crystal, symmetry, case, functional, remark, result
Ga vacancy near the interface of a SiO2 layer on a GaN(1-100) substrate, -, "3.4 Å into the GaN from interface 2, site bonded to 4 N", HSE06, one site in one model; the defect moves or rebonds away from this site, "net spin moment of the cell at charge +2 1 μB; minimum N–N distance across the vacancy (q = +2) 1.35 Å; Hirshfeld spin moment of the N atom carrying the most spin, charge state +2 0.38 μB"
clean (001) face of HfO2 in the monoclinic phase, -, "surface Hf atom (bonded to 5 O, and to 2 F of the adsorbate; 1.1 Å below the adsorbate-free surface's top heavy atom) beside reacted NF3 (split into N (on O) and 3 × F (on Hf)), areal coverage of 0.95 per square nanometer", PBEsol ΔSCF on r2SCAN+rVV10 geometries, "its lab check passed, but had no case like this; the surface is metastable, as it has a lower form; other products may be lower; less sure for a transition metal in a compound", Hf 4f7/2 chemical shift referenced to the substrate's own Hf 4f7/2 line 0.42 eV
anatase (TiO2), -, "N replacing O adjacent to Y replacing Ti (NO–YTi), charge +1, spin 1/2, about Cs symmetry, nucleus: O with 3 Ti at 1.91 to 1.99 Å, 2.7 Å from the atom with the most spin, mean of 2 alike", DD-PBE0 on HSE06 geometries, -, ¹⁷O hyperfine coupling (A_xx + A_yy + A_zz)/3 -4.62 MHz; uniaxial hyperfine constant b of the oxygen-17 nucleus (A∥ = a + 2b) -2.87 MHz; Voronoi spin population of the atom 0.017 electrons
HfZrO4, No. 7, "C replacing O adjacent to a H interstitial defect (C_{O}–H_{i}), at an O site coordinated by 1 Hf and 2 Zr (mean distance 2.11 Å), magnetic moment 0 μB in charge state +3 and 1 μB in charge state +2, metastable configuration in charge state +2", HISS + one-dimensional multiphonon theory with HSE06 coupling, "it has rearranged away from the named sites; one charge is never the lowest (negative U); the carrier changes its orbital on the way; the host also self-traps holes; depends on where the coupling is taken; such values missed their lab check badly, and real capture can be far faster", "hole trapping cross-section at room temperature, direct multiphonon mechanism, trap charge +2 before capture 3.6e-20 cm²"
amorphous SiOₓ with x = 1.75 (modelled as Si40O70), -, "reaction Si-Si + HBr → Si-Br + H-Si of one molecule with one Si-Si bond, at one 2.38 Å bond picked as typical, with the attacked Si bonded to 3 O and 1 Si, and the leaving Si to 3 O and 1 Si at angles of 107°, 108° and 118° to the bond", PBE0-D3(BJ) on r2SCAN+rVV10 geometries, not checked against measurements; the glass is a bond-switching model, E(pre-reaction complex) − E(empty glass) − E(free molecule) 0.10 eV
NiSi, No. 62, "free-standing 1.11 nm thick (001) film, 16-atomic-layer slab, Si-terminated on both sides, unrelaxed spacing of 0.59 Å to the subsurface Ni layer, ordered Cl adlayer of 5.9 atoms/nm² on the top surface", r²SCAN, -, z(Cl) − z(highest film atom) 2.03 Å; minimum distance between adsorbed Cl and its nearest Si neighbor 2.06 Å
perovskite-phase SrZrO3 with 1 zirconium substituted for strontium and 1 strontium vacancy for every 8 formula units, -, "lowest-energy configuration found, zero stress, Pmm2, pseudocubic axes a ≤ b ≤ c", PBEsol, "not checked against measurements; the cell is polar, so this may be a frozen ferroelectric's response; includes local shifts around the defects", polarization P from ionic displacements and formal charges 11.7 μC/cm2
Cl elimination from adsorbed SiHCl3 to adsorbed SiHCl2 on Si-terminated NbSi2(10-12) already carrying 9.1 Cl/nm², -, 1.53 nm² surface supercell, optB88-vdW//rev-vdW-DF2, "the same calculation in rev-vdW-DF2 missed its lab check on clean surfaces' barriers; the surface itself rearranges; the layer rearranges into a lower form than its reference; an adsorbed state may be short-lived; the layer has a lower arrangement that the search missed; counts from the reactant's rearranged layer; the top may be too high, as its layer is in a higher form than the reactant's; the search may have missed a lower arrangement of the layer; may include a further rebuilding of the surface", activation energy (E_a) relative to the adsorbed reactant state 2.21 eV
rutile SnO2, P42/mnm, "Sb on Sn's site next to a vacancy of Sn, charge -2, spin 1/2, about C1 symmetry, nucleus: Sn with 6 O at 1.94 to 2.10 Å, 4.73 Å from the atom with the most spin", r2SCAN on HSE06 geometries, not fully relaxed; the isotropic part lacks core polarization, ¹¹⁹Sn isotropic hyperfine parameter 21.2 MHz; axial component b of the tin-119 hyperfine tensor (A∥ = A_iso + 2b) -1.93 MHz
CH2CH(ads) → CH2(ads) + CH(ads) on Al-terminated ZrAl3-type ZrAl3(110), -, -, r2SCAN+rVV10//rev-vdW-DF2, the same calculation in rev-vdW-DF2 missed its lab check, activation energy (E_a) relative to the adsorbed reactant state 1.21 eV
reaction SiH3N(CH3)2* → N(CH3)2* + SiH3* on Co/Si-terminated CoSi(100) precovered with 3.2 Me-amd per nm², -, "1.56 nm² cell, Me-amd: N,N'-dimethylacetamidinate", r2SCAN+rVV10//rev-vdW-DF2, "the same calculation in rev-vdW-DF2 missed its lab check on clean surfaces' barriers; the layer has a lower arrangement that the search missed; the energy of spin polarization is rev-vdW-DF2's; only an estimate, as no saddle converged; the slab's lower magnetic state isn't used; the clean surface's cell may differ in width", "ΔΔE_TS (covered − clean, each vs. gas phase) 2.45 eV"
a Si dangling bond (backed by three N) with added NH2 near the interface of Si3N4 on the polar faces of GaN, -, "1.0 Å into the amorphous Si3N4 from interface 2, the N face, (000-1), of GaN against Si3N4", TASK, one site in one model; shallow levels aren't counted; a lower structure may be missing; the carrier is trapped on other atoms nearby, preferred charge state in the p-type limit (Fermi level at the GaN VBM) 1 e; stable charge state at the CBM of GaN 0.00 e
monoclinic ZrO2, No. 14, "Ge replacing Zr adjacent to Si replacing Zr (GeZr–SiZr), defect charge +1, electron spin 1/2, point symmetry ~C1", HSE06, -, net spin magnetization summed over all Ge sites 0.00 electrons; net spin magnetization summed over all O sites 1.03 electrons; net spin magnetization summed over all Si sites -0.01 electrons; net spin magnetization summed over all Zr sites -0.02 electrons
clean Pd(111) surface, -, "C atom (bonded to 3 H and C) of intact adsorbed EtOH, areal coverage of 0.95 per square nanometer", r2SCAN on r2SCAN+rVV10 geometries, -, initial-state Bader charge of C (no core hole) -0.01 e; Bader charge of C with the core hole (hole charge included) -1.12 e; gain in QTAIM electron population of the adsorbate due to the core hole (exaggerates the charge transfer) 0.30
amorphous 1:4:1 indium-gallium-zinc oxide, -, "O atom (of a hydroxyl; neighbours Zn at 2.01 Å (which has 4 O), Ga at 2.01 Å (5 O); H at 0.966 Å; 0.97 Å from the defect) at interstitial H (charge +1; as a hydroxyl; nearest metals Ga at 2.4 Å, Ga at 2.4 Å, Zn at 2.4 Å, Ga at 2.8 Å and Zn at 3.1 Å)", r2SCAN ΔSCF, "a learned potential made the glass; without the cell's charged background, about 0.2 eV higher per unit of positive charge", "O 1s chemical shift in binding energy, referenced to the average of all O sites in the defect-free film 1.58 eV"
gas-phase dissociative electron attachment e⁻ + AsMe2(NHtBu) → AsMe(NHtBu) + CH3⁻, -, -, ωB97M-V//ωB97X-D3(BJ), not checked against measurements, thermochemical threshold at 0 K 2.56 eV